Simulation summary

Within PBE, Na2Zn (I4/mcm) (remark: without LO-TO splitting) is found to have an ω_max(Γ) of 149 cm^-1. cubic AsTe (Fm-3m) (-1% biaxial strain in the (111) plane) was studied in PBE, where its volume per atom equals 26.0 Å³/atom. orthorhombic ordered SrHf0.5Zr0.5O3 (Amm2) was studied in rVV10, where its formation energy from the elements equals -3.50 eV per atom. Within PBEsol+D3(BJ), CdS (P63/mmc) is found to have a computed VBM–CBM gap of 0.63 eV. Experimentally, CdS (wurtzite, P63mc) has a band gap of 2.5 eV (bulk).